Calculated properties

## alpha-SnO, (Y_{Sn}–Y_{Sn}) defect complex, charge +2, atom: Y with 5 O at 2.12 to 2.25 Å, part of the defect
PBEsol ΔSCF on r²SCAN geometries results
remark: such values missed their lab check, which had only other elements; less sure, as charge may have moved towards the hole
Y 3d core-level shift with respect to Y_Sn in the +1 charge state: -0.48 eV

## alpha-Al2O3 (space group R-3c), Zn on Al's site next to Zr on Al's site, charge +1, spin 1/2, about C1 symmetry, nucleus: Zn with 5 O at 1.88 to 2.23 Å, part of the defect, 2.41 Å from the atom with the most spin
HSE06 results
remark: the isotropic part lacks core polarization
isotropic part of the zinc-67 hyperfine coupling: -17.6 MHz
⁶⁷Zn dipolar hyperfine coupling T (A∥ = a_iso + 2T): 3.18 MHz

## amorphous In-Zn oxide (In:Zn = 1:2), O atom (bonded to 1 In and 3 Zn at 1.97 to 2.21 Å), defect-free, quenched sample 7
r2SCAN results
remark: such values missed their lab check; a learned potential made the glass
¹⁷O quadrupolar coupling constant C_Q: 1.91 MHz
asymmetry η_Q of the quadrupole coupling tensor: 0.16

## non-crystalline In-Zn oxide of metal composition In:Zn = 1:5, H atom (neighbours Zn at 1.74 Å (which has 3 O), In at 2.27 Å (5 O); nearest O at 2.75 and 2.96 Å) at an O vacancy holding one H (charge -1; as H on metal; the missing O was bonded to 1 In and 3 Zn; nearest metals Zn at 1.9 Å, Zn at 2.0 Å, Zn at 2.1 Å, In at 2.6 Å and Zn at 3.1 Å)
HSE06 on r²SCAN geometries results
remark: such values missed their lab check, which had only other elements; a learned potential made the glass; metals trap two of the electrons, and in HSE06 such forms are almost never as stable as charge +1
²H NMR quadrupolar coupling parameter C_Q: 0.036 MHz
asymmetry η_Q of the quadrupole coupling tensor: 0.21

## bare AlN(10-10), C atom (bonded to H and 2 C; 3.0 Å above the adsorbate-free surface's top heavy atom) of adsorbed Pt(MeCp)Me3 (with a ligand detached from its metal), coverage 1.08 per nm²
r²SCAN ΔSCF on r²SCAN+rVV10 geometries results
remark: not checked against measurements; partly dissociated, with a bond stretched by over 18%
core-level C 1s binding-energy shift (relative to C bonded to H, 2 C and Pt in gaseous Pt(MeCp)Me3, 1.41, 1.43 and 2.33 Å from its heavy neighbours): -1.04 eV
initial-state part of the C 1s shift (relative to C bonded to H, 2 C and Pt in gaseous Pt(MeCp)Me3, 1.41, 1.43 and 2.33 Å from its heavy neighbours): 0.20 eV
final-state (screening) part of the C 1s shift (relative to C bonded to H, 2 C and Pt in gaseous Pt(MeCp)Me3, 1.41, 1.43 and 2.33 Å from its heavy neighbours): -1.24 eV

## MgCl2(10-14), ligand transfer Cl* + CH3COOH → CH3COO* + HCl, which hands CH3COO to a top Mg atom (originally bonded to 5 Cl), 1.56 nm² cell
rev-vdW-DF2//r²SCAN+rVV10 results
remark: not checked against measurements
ΔE_ads before reaction (negative if bound): -1.04 eV
ΔE (separated reactants → separated products): 0.02 eV
reaction energy to the adsorbed products, referenced to the separated reactants, excluding desorption: -0.28 eV
desorption energy of the volatile product: 0.30 eV
ΔE_rxn (separated reactants → separated products, lowest-energy surface configuration found): -0.19 eV

## amorphous SnO2 network, reaction Sn-O + NH3 → Sn-NH2 + H-O of one molecule with one Sn-O bond, attack at the Sn of one SnO6 unit, on a typical 2.12 Å bond whose leaving O is shared by 4 Sn at 95°, 100° and 117° to it
r²SCAN on r²SCAN+rVV10 geometries results
remark: not checked against measurements; a learned potential made the glass; other bonds change too; the search is unsure in glasses with a metal
pre-reaction complex (PRC) formation energy from the free gas molecule and the empty glass host: 2.08 eV

## ordered Hf0.5Zr0.5O2 (space group Pc, #7), Rh_{Hf}, polar orthorhombic phase, Hf and Zr in alternate (001) planes, charge +1, spin 1, about C1 symmetry, nucleus: Hf with 7 O at 2.02 to 2.40 Å, 3.43 Å from the atom with the most spin
r²SCAN on HSE06 geometries results
spin-up minus spin-down electron count in the atom's Voronoi cell: 0.001 electrons

## SiO2 (amorphous, surface OH: 4.1 nm⁻²), band of the rock of CH3 bonded to Si (the 2nd highest in wavenumber of 3 such; one mode per cell) at the reacting site after the step O-H* + O-SiMe2(NMe2)* → (O)2SiMe2* + HNMe2 (earlier: SiMe2(NMe2)2 binds at O-H and loses NMe2 as HNMe2), cell area 1.5 nm²
r²SCAN+rVV10 results
remark: such values missed their lab check in r2SCAN+rVV10; one small patch, and a learned potential made the glass; the product may have lower forms
ν̃_harm: 747 cm^-1
harmonic vibrational frequency upon H-to-D isotopic substitution: 576 cm^-1

## TiAlN2 (titanium aluminum nitride) (space group I41/amd, #141), V_N–Cl complex, Cl, neighbours: 3×Al, 3×Ti, 2×N
r2SCAN results
remark: not checked against measurements; the small cell strains the interstitial, raising its energy
ZPE-uncorrected E_bind(Cl_i–vacancy) with attraction taken as positive: 6.42 eV
E_bind(Cl_i–vacancy) incl. ZPE (attraction positive): 6.42 eV

## a-InGaZnO4 functionalized with OH at 6.9 groups/nm², C atom (in C4H13N2OTi; bonded to 3 H and N; one of 4 alike) of the adsorbed product of the step O-Ti(NMe2)3* + H2O → O-Ti(NMe2)2(OH)* + HNMe2 (earlier: Ti(NMe2)4 binds at O-H and loses NMe2 as HNMe2), adsorbed at a surface density of 0.86 × 10¹⁴ per cm²
r²SCAN on r²SCAN+rVV10 geometries results
remark: one small patch, and a learned potential made the glass; the surface is metastable, as it has a lower form; the product may have lower forms
ground-state q_Bader(C): 0.36 e
Bader charge on core-ionised C, counting the hole's positive charge: -0.74 e
adsorbate Bader electron gain in the core-hole state (overstates charge transfer): 0.20
spread of the C 1s initial-state shifts across like atoms (highest minus lowest): 0.22 eV

## Si2Cl6(ads) → SiCl2SiCl3(ads) + Cl(ads) over Cl-precovered (6.8 per nm²) Co/Si-terminated CoSi(100), surface cell area 1.17 nm²
harmonic transition-state theory on RPBE//rev-vdW-DF2 results
remark: may be too fast, as any rise to the separated fragments isn't counted
log10(s_r) at 300 °C, with s_r the reactive sticking coefficient without blocking by the layer: -44.9

## intermetallic AuSn (space group P63/mmc, #194), NiAs structure, sheared on the (10-10) plane in the [-12-10] direction, all other stresses zero
r2SCAN results
bond distance r_Au–Sn (bond with the largest elongation, shear strain 0%): 2.880 Å
bond distance r_Au–Sn (bond with the largest elongation, shear strain 1.4%): 2.880 Å
bond distance r_Au–Sn (bond with the largest elongation, shear strain 3.5%): 2.881 Å
bond distance r_Au–Sn (bond with the largest elongation, shear strain 7%): 2.886 Å
bond distance r_Au–Sn (bond with the largest elongation, shear strain 10.5%): 2.893 Å
bond distance r_Au–Sn (bond with the largest elongation, shear strain 14%): 2.903 Å

## gaseous CoCp(thf), name: (cyclopentadienyl)(tetrahydrofuran)cobalt
B2GP-PLYP-D3(BJ)//ωB97X-D3(BJ) results
remark: not checked against measurements; the ion is at best metastable; a dipole-bound anion wouldn't show in this basis
adiabatic electron affinity (AEA) with the anion as a loose complex of fragments: -0.30 eV

## one extra Au atom in 7% F fluorosilicate glass (SiOF), mean of per-cell minimum-energy sites
DD-PBE0 on r²SCAN geometries results
remark: not checked against measurements; the glass is a bond-switching model
charge-state transition level (1+/2+) referenced to the VBM: 1.56 eV
charge-state transition level (0/1+) referenced to the VBM: 6.08 eV
charge-state transition level (1-/0) referenced to the VBM: 7.51 eV

## fluorinated monoclinic ZrO2 (001) slab, 7.5 bridging F per nm², 3.7 O per nm² replaced by 2 F each, reaction O(surface) + F2(g) → 2 F(surface) + 1/2 O2(g), 1.07 nm² surface cell
HSE06//r²SCAN+rVV10 results
remark: not checked against measurements
cumulative average reaction energy up to this coverage, starting from zero: -4.68 eV

## m-HfO2, (Zr_{Hf}–Nb_{Hf}) defect complex, charge 0, spin 1/2, about C1 symmetry, nucleus: O with 1 Nb at 2.04 Å, 1 Zr at 2.04 Å and 1 Hf at 2.14 Å, 2.04 Å from the atom with the most spin
r²SCAN on HSE06 geometries results
remark: in a test radical the isotropic part was over 25% off the all-electron value
¹⁷O A_iso: 0.12 MHz
¹⁷O anisotropic HFCC A_aniso (A∥ = A_iso + 2A_aniso): -3.43 MHz

## bimolecular gas-phase exchange MoOF4 + SiCl4 → MoOClF3 + SiCl3F
transition-state theory with Eckart tunneling on r²SCAN-D4//ωB97X-D3(BJ) results
remark: not checked against measurements; part of the path wasn't followed, so the barrier may be higher
log₁₀[k_∞(100 °C)/(cm³ molec⁻¹ s⁻¹)]: -25.3
log₁₀[k_∞(200 °C)/(cm³ molec⁻¹ s⁻¹)]: -23.1
log₁₀[k_∞(300 °C)/(cm³ molec⁻¹ s⁻¹)]: -21.6
log₁₀[k_∞(400 °C)/(cm³ molec⁻¹ s⁻¹)]: -20.6

## gas-phase dissociative electron attachment e⁻ + NiF(iPr-amd) → Ni(iPr-amd) + F⁻, iPr-amd: N,N'-diisopropylacetamidinato
r²SCAN-D4//ωB97X-D3(BJ) results
remark: not checked against measurements
thermodynamic threshold (T = 0 K): 2.01 eV

## P42/nmc tetragonal HfO2 containing 9.38% aluminum and 9.38% vanadium on the metal sites, zero stress, one Hf26Al3V3O64 special quasirandom structure (SQS)
HSE06 on r²SCAN+rVV10 geometries results
remark: the same calculation in r2SCAN+rVV10 missed its lab check; the tetragonal cell is distorted, and is tetragonal only on average
energy above the polar orthorhombic phase (Pca2_1): -49.8 meV per formula unit

## reaction [RhCl(PF3)2]2(g) → 2 Rh(s) + 4 PF3(g) + Cl2(g)
optB88-vdW//rev-vdW-DF2 results
remark: this method missed its lab check, putting depositions too far uphill
Gibbs free energy of reaction at 300 °C and 1 bar partial pressure of each gas: -0.03 eV

## shorted metal-ferroelectric-metal structure of Pca2_1 Hf0.5Zr0.5O2(001) with Ti-terminated TiN(111) as top and bottom electrodes, 8 cation planes thick, ordered alloy, rock-salt TiN strained to fit the film, single domain, polarization counted from cubic fluorite, with Sn in place of all the outermost cations at its top interface, polarized away from the top interface
LDA on r²SCAN+rVV10 geometries results
remark: not checked against measurements; an interface reacted; the film became distorted at an interface
E_z in the film (+z along the out-of-plane polarization): -10.6 MV/cm

## (110) CoF2, reaction Co* + 2 F* + CH4(g) → Co vacancy + CoF(CH3)(g) + HF(g) at a top Co atom (originally bonded to 5 F), 1.25 nm² surface cell
rev-vdW-DF2//r²SCAN+rVV10 results
remark: r2SCAN+rVV10 missed its lab check on which materials etch; its electronic state is in doubt
overall reaction energy per atom removed: 4.67 eV

## gaseous Zr(OMe)4(OH2), name: aquatetramethoxozirconium
binary-encounter-Bethe (BEB) theory on Hartree-Fock orbitals with an ωB97M-V threshold results
remark: not checked against measurements
total electron ionization cross section at 10 eV: 0.124 Å²
total electron ionization cross section at 12 eV: 0.802 Å²
total electron ionization cross section at 15 eV: 2.66 Å²